Simulation summary

compound & case & theory & remark & result \\
\hline
Hf in place of Al at the 180° domain wall on (10-10) in wurtzite AlN & the zigzag inversion boundary IDB*, charge +1, one defect per 185 Å² of wall, wall moving held flat & PBEsol on r2SCAN+rVV10 geometries & not checked against measurements; uncorrected for its images' field, which can attract the wall & barrier to the wall stepping through the defect in the more favorable direction 5.130 eV; E$_a$ for the wall step through the defect, harder direction 5.139 eV; E$_a$ for domain-wall motion past the defect (overall, easy direction) 5.625 eV; overall migration barrier of the domain wall past the defect in the harder direction 5.625 eV \\
vacant O site at the 180° domain wall lying in the (010) plane of the polar o-phase (Pca2₁) of Hf$_{0.5}$Zr$_{0.5}$O$_2$ & with the tetragonal pattern kept and the polar layers in register, cations ordered in planes that alternate along c, at +1% biaxial strain across the polar axis, charge 0, defect at (0.25, 0.75, 0.25) of the non-polar parent's cell, 3-fold O site, one defect per 53 Å² of wall, wall moving with oxygen staying in its cation tetrahedron & PBEsol on r2SCAN+rVV10 geometries & not checked against measurements & barrier to the wall stepping through the defect in the more favorable direction 0.062 eV; E$_a$ for the wall step through the defect, harder direction 0.091 eV; E$_a$ for domain-wall motion past the defect (overall, easy direction) 0.247 eV; overall migration barrier of the domain wall past the defect in the harder direction 0.261 eV; domain-wall motion barrier without the defect, for the same wall area 0.179 eV \\
Ta-for-Al substitution at the (21$\bar{3}$0) 180° domain wall of wurtzite-structure AlN & kinked IDB*, kink spacing 2½ cells, migrating by kink motion, charge state +2, one defect per 82 Å² of wall & r2SCAN on r2SCAN+rVV10 geometries & not checked against measurements; uncorrected for its images' field, which can attract the wall & barrier to the wall stepping through the defect in the more favorable direction 0.678 eV; E$_a$ for the wall step through the defect, harder direction 0.678 eV; E$_a$ for domain-wall motion past the defect (overall, easy direction) 1.125 eV; overall migration barrier of the domain wall past the defect in the harder direction 1.188 eV \\
Y-for-Hf substitution at the (100)-plane 180° ferroelectric domain wall in o-phase (Pca2_1) Hf$_{0.5}$Zr$_{0.5}$O$_2$ & tetragonal pattern unchanged across the wall, polar layers unshifted, cations ordered in alternating planes ⊥ c, charge q = -1, defect position (0, 0, 0) in nonpolar parent-cell coordinates, wall area 51 Å²/defect, non-crossing wall motion (each O stays in its own cation tetrahedron) & HSE06 on r2SCAN+rVV10 geometries & not checked against measurements; the fixed cell favours places midway through a step; depends on the cell's width; uncorrected for its images' field, which can attract the wall & barrier to the wall stepping through the defect in the more favorable direction 0.060 eV; E$_a$ for the wall step through the defect, harder direction 0.061 eV; E$_a$ for domain-wall motion past the defect (overall, easy direction) 0.345 eV; overall migration barrier of the domain wall past the defect in the harder direction 0.370 eV \\
a vacancy of O at the 180° domain wall on (100) in tetragonal PbTiO3 & with a and b clamped to SrTiO3, charge +2, defect at (0, 0.5, 0.5) of the non-polar parent's cell, one defect per 65 Å² of wall, wall moving held flat & LDA on r2SCAN+rVV10 geometries & not checked against measurements; uncorrected for its images' field, which can attract the wall; may not be converged with the cell's length & barrier to the wall stepping through the defect in the more favorable direction 0.254 eV; E$_a$ for the wall step through the defect, harder direction 0.489 eV; E$_a$ for domain-wall motion past the defect (overall, easy direction) 0.687 eV; overall migration barrier of the domain wall past the defect in the harder direction 0.689 eV \\
Li-for-Zn substitution at the (21$\bar{3}$0) 180° domain wall of wurtzite-structure ZnO & kinked IDB*, kink spacing 2½ cells, migrating by kink motion, charge state -1, one defect per 89 Å² of wall & r2SCAN+rVV10 & not checked against measurements; uncorrected for its images' field, which can attract the wall & barrier to the wall stepping through the defect in the more favorable direction 0.455 eV; E$_a$ for the wall step through the defect, harder direction 0.455 eV; E$_a$ for domain-wall motion past the defect (overall, easy direction) 0.549 eV; overall migration barrier of the domain wall past the defect in the harder direction 0.577 eV \\
Gd-for-Hf substitution at the (110)-plane 180° ferroelectric domain wall in o-phase (Pca2_1) Hf$_{0.5}$Zr$_{0.5}$O$_2$ & with the tetragonal pattern reversed and the polar layers in register, cations ordered in planes that alternate along c, charge -1, defect at (0.5, 0.5, 0) of the non-polar parent's cell, one defect per 74 Å² of wall, wall moving with oxygen crossing the cation plane & HSE06 on r2SCAN+rVV10 geometries & not checked against measurements; depends on the cell's width; uncorrected for its images' field, which can attract the wall & barrier to the wall stepping through the defect in the more favorable direction 0.215 eV; E$_a$ for the wall step through the defect, harder direction 0.443 eV; E$_a$ for domain-wall motion past the defect (overall, easy direction) 0.433 eV; overall migration barrier of the domain wall past the defect in the harder direction 0.480 eV \\
Ti-for-Al substitution at the (21$\bar{3}$0) 180° domain wall of wurtzite-structure AlN & kinked IDB*, kink spacing 2½ cells, migrating by kink motion, charge state +1, one defect per 82 Å² of wall & r2SCAN+rVV10 & not checked against measurements; uncorrected for its images' field, which can attract the wall & barrier to the wall stepping through the defect in the more favorable direction 0.798 eV; E$_a$ for the wall step through the defect, harder direction 0.798 eV; E$_a$ for domain-wall motion past the defect (overall, easy direction) 1.102 eV; overall migration barrier of the domain wall past the defect in the harder direction 1.144 eV \\
Sr-for-Al substitution at the (11$\bar{2}$0) 180° domain wall of wurtzite-structure AlN & armchair-type IDB, defect with net charge -1e, defect coverage of one per 107 Å², planar wall displacement & r2SCAN+rVV10 & not checked against measurements; uncorrected for its images' field, which can attract the wall & barrier to the wall stepping through the defect in the more favorable direction 1.933 eV; E$_a$ for the wall step through the defect, harder direction 1.933 eV; E$_a$ for domain-wall motion past the defect (overall, easy direction) 2.370 eV; overall migration barrier of the domain wall past the defect in the harder direction 2.370 eV \\
Nb in place of Zr at the 180° domain wall on (010) in polar orthorhombic (Pca21) ZrO2 & with the tetragonal pattern reversed and the polar layers in register, which is locally Pbca, charge +1, defect at (0, 0, 0) of the non-polar parent's cell, one defect per 54 Å² of wall, wall moving with oxygen crossing the cation plane & PBEsol on r2SCAN+rVV10 geometries & not checked against measurements; uncorrected for its images' field, which can attract the wall & barrier to the wall stepping through the defect in the more favorable direction 0.699 eV; E$_a$ for the wall step through the defect, harder direction 0.707 eV; E$_a$ for domain-wall motion past the defect (overall, easy direction) 0.749 eV; overall migration barrier of the domain wall past the defect in the harder direction 0.749 eV \\
La-for-Hf substitution at the (110)-plane 180° ferroelectric domain wall in o-phase (Pca2_1) Hf$_{0.5}$Zr$_{0.5}$O$_2$ & with the tetragonal pattern reversed and the polar layers in register, cations ordered in planes that alternate along c, charge -1, defect at (0.5, 0.5, 0) of the non-polar parent's cell, one defect per 74 Å² of wall, wall moving with oxygen crossing the cation plane & HSE06 on r2SCAN+rVV10 geometries & not checked against measurements; depends on the cell's width; uncorrected for its images' field, which can attract the wall & barrier to the wall stepping through the defect in the more favorable direction 0.188 eV; E$_a$ for the wall step through the defect, harder direction 0.654 eV; E$_a$ for domain-wall motion past the defect (overall, easy direction) 0.614 eV; overall migration barrier of the domain wall past the defect in the harder direction 0.697 eV \\
Mo_Nb defect at the (11$\bar{2}$0) 180° domain wall in R3c LiNbO$_3$ & Y wall, defect charge +1 e, site (0.5, 0.5, 0.5) of the paraelectric rhombohedral parent cell, A$_{wall}$ = 82 Å² per defect & LDA on r2SCAN+rVV10 geometries & not checked against measurements; uncorrected for its images' field, which can attract the wall & barrier to the wall stepping through the defect in the more favorable direction 0.140 eV; E$_a$ for the wall step through the defect, harder direction 0.142 eV; E$_a$ for domain-wall motion past the defect (overall, easy direction) 0.249 eV; overall migration barrier of the domain wall past the defect in the harder direction 0.253 eV \\
La in place of Ga at the 180° domain wall on (10-10) in wurtzite GaN & the zigzag inversion boundary IDB*, charge 0, one defect per 99 Å² of wall, wall moving held flat & r2SCAN+rVV10 & not checked against measurements & barrier to the wall stepping through the defect in the more favorable direction 3.469 eV; E$_a$ for the wall step through the defect, harder direction 3.767 eV; E$_a$ for domain-wall motion past the defect (overall, easy direction) 3.621 eV; overall migration barrier of the domain wall past the defect in the harder direction 3.767 eV; domain-wall motion barrier without the defect, for the same wall area 3.439 eV \\
180° domain wall on (10$\bar{1}$0) in wurtzite-type AlN containing an Al vacancy & zigzag inversion domain boundary (IDB*), charge state q = -3, one defect per 93 Å² of wall, planar wall motion & r2SCAN on r2SCAN+rVV10 geometries & not checked against measurements; uncorrected for its images' field, which can attract the wall & barrier to the wall stepping through the defect in the more favorable direction 1.609 eV; E$_a$ for the wall step through the defect, harder direction 2.594 eV; E$_a$ for domain-wall motion past the defect (overall, easy direction) 3.786 eV; overall migration barrier of the domain wall past the defect in the harder direction 3.952 eV \\
Yb-for-Al substitution at the (11$\bar{2}$0) 180° domain wall of wurtzite-structure AlN & armchair-type IDB, defect with net charge 0e, defect coverage of one per 107 Å², planar wall displacement & PBEsol on r2SCAN+rVV10 geometries & not checked against measurements & barrier to the wall stepping through the defect in the more favorable direction 1.692 eV; E$_a$ for the wall step through the defect, harder direction 1.692 eV; E$_a$ for domain-wall motion past the defect (overall, easy direction) 1.952 eV; overall migration barrier of the domain wall past the defect in the harder direction 1.952 eV; domain-wall motion barrier without the defect, for the same wall area 1.873 eV \\
Sc-for-Al substitution at the (21$\bar{3}$0) 180° domain wall of wurtzite-structure AlN & IDB* with kinks every 2½ cells, wall stepping by motion of these kinks, -2% biaxial strain perpendicular to the polar axis, charge state 0, one defect per 81 Å² of wall area & r2SCAN+rVV10 & not checked against measurements & barrier to the wall stepping through the defect in the more favorable direction 1.074 eV; E$_a$ for the wall step through the defect, harder direction 1.090 eV; E$_a$ for domain-wall motion past the defect (overall, easy direction) 1.365 eV; overall migration barrier of the domain wall past the defect in the harder direction 1.384 eV; domain-wall motion barrier without the defect, for the same wall area 1.251 eV \\
Ta-for-Hf substitution at the (100)-plane 180° ferroelectric domain wall in o-phase (Pca2_1) HfO$_2$ & tetragonal order parameter of equal sign on both sides, polar layers in registry, charge q = +1, defect at (0, 0, 0) referred to the nonpolar parent cell, 51 Å² of wall per defect, wall moves by O shifting within its tetrahedral cation cage & r2SCAN+rVV10 & not checked against measurements; the fixed cell favours places midway through a step; depends on the cell's width; uncorrected for its images' field, which can attract the wall & barrier to the wall stepping through the defect in the more favorable direction 0.548 eV; E$_a$ for the wall step through the defect, harder direction 0.550 eV; E$_a$ for domain-wall motion past the defect (overall, easy direction) 0.548 eV; overall migration barrier of the domain wall past the defect in the harder direction 0.550 eV \\
Gd-for-Hf substitution at the (100)-plane 180° ferroelectric domain wall in o-phase (Pca2_1) HfO$_2$ & tetragonal order parameter of equal sign on both sides, polar layers in registry, charge q = -1, defect at (0, 0, 0) referred to the nonpolar parent cell, 51 Å² of wall per defect, wall moves by O shifting within its tetrahedral cation cage & r2SCAN+rVV10 & not checked against measurements; the fixed cell favours places midway through a step; depends on the cell's width; uncorrected for its images' field, which can attract the wall & barrier to the wall stepping through the defect in the more favorable direction 0.016 eV; E$_a$ for the wall step through the defect, harder direction 0.016 eV; E$_a$ for domain-wall motion past the defect (overall, easy direction) 0.407 eV; overall migration barrier of the domain wall past the defect in the harder direction 0.413 eV \\
wurtzite AlN with Sc on an Al site and O on an N site, paired, at the 180° domain wall on (11$\bar{2}$0) & inversion domain boundary of armchair type, boundary area per complex 107 Å², charge state +1, constituents at (0.333, 0.667, 0) and (0.333, 0.667, -0.5) in the nonpolar reference structure, boundary forced to stay flat as it advances & r2SCAN+rVV10 & not checked against measurements; uncorrected for its images' field, which can attract the wall & barrier to the wall stepping through the defect in the more favorable direction 1.684 eV; E$_a$ for the wall step through the defect, harder direction 1.842 eV; E$_a$ for domain-wall motion past the defect (overall, easy direction) 2.174 eV; overall migration barrier of the domain wall past the defect in the harder direction 2.417 eV \\
Y in place of Al at the 180° domain wall on (21-30) in wurtzite AlN & an IDB* with a kink every 2½ cells, whose step moves those kinks, at +4% biaxial strain across the polar axis, charge 0, one defect per 83 Å² of wall & LDA on r2SCAN+rVV10 geometries & not checked against measurements & barrier to the wall stepping through the defect in the more favorable direction 0.424 eV; E$_a$ for the wall step through the defect, harder direction 0.440 eV; E$_a$ for domain-wall motion past the defect (overall, easy direction) 0.796 eV; overall migration barrier of the domain wall past the defect in the harder direction 0.835 eV; domain-wall motion barrier without the defect, for the same wall area 0.598 eV \\
Fe-for-Al substitution at the (21$\bar{3}$0) 180° domain wall of wurtzite-structure AlN & kinked IDB*, kink spacing 2½ cells, migrating by kink motion, charge state 0, one defect per 82 Å² of wall & LDA on r2SCAN+rVV10 geometries & not checked against measurements & barrier to the wall stepping through the defect in the more favorable direction 0.882 eV; E$_a$ for the wall step through the defect, harder direction 0.885 eV; E$_a$ for domain-wall motion past the defect (overall, easy direction) 1.043 eV; overall migration barrier of the domain wall past the defect in the harder direction 1.069 eV; domain-wall motion barrier without the defect, for the same wall area 0.977 eV \\
N-for-O substitution at the (100)-plane 180° ferroelectric domain wall in o-phase (Pca2_1) ZrO$_2$ & defect of charge -1 at the 3-coordinated O site (0.25, 0.75, 0.25) in paraelectric parent coordinates, one per 51 Å² of wall, tetragonal pattern unreversed, polar layers unshifted, oxygen staying within its cation tetrahedron as the wall advances & r2SCAN+rVV10 & not checked against measurements; the fixed cell favours places midway through a step; depends on the cell's width; uncorrected for its images' field, which can attract the wall & barrier to the wall stepping through the defect in the more favorable direction 0.066 eV; E$_a$ for the wall step through the defect, harder direction 0.201 eV; E$_a$ for domain-wall motion past the defect (overall, easy direction) 0.275 eV; overall migration barrier of the domain wall past the defect in the harder direction 0.285 eV \\
Mg_Al + V_N complex at the (10$\bar{1}$0)-plane 180° domain wall in wurtzite AlN & inversion boundary IDB* with zigzag structure, defect charge state +2, located at (0.333, 0.667, 0) and (0.333, 0.667, -0.5) of the paraelectric parent cell, periodic wall area 93 Å² per defect, wall moved without bending & r2SCAN on r2SCAN+rVV10 geometries & not checked against measurements; uncorrected for its images' field, which can attract the wall & barrier to the wall stepping through the defect in the more favorable direction 2.111 eV; E$_a$ for the wall step through the defect, harder direction 3.375 eV; E$_a$ for domain-wall motion past the defect (overall, easy direction) 3.792 eV; overall migration barrier of the domain wall past the defect in the harder direction 3.839 eV \\
Ti-for-Hf substitution at the (010)-plane 180° ferroelectric domain wall in o-phase (Pca2_1) HfO$_2$ & tetragonal order parameter of equal sign on both sides, polar layers in registry, charge q = 0, defect at (0, 0, 0) referred to the nonpolar parent cell, 53 Å² of wall per defect, wall moves by O shifting within its tetrahedral cation cage & HSE06 on r2SCAN+rVV10 geometries & not checked against measurements & barrier to the wall stepping through the defect in the more favorable direction 0.189 eV; E$_a$ for the wall step through the defect, harder direction 0.411 eV; E$_a$ for domain-wall motion past the defect (overall, easy direction) 0.626 eV; overall migration barrier of the domain wall past the defect in the harder direction 0.627 eV; domain-wall motion barrier without the defect, for the same wall area 0.254 eV \\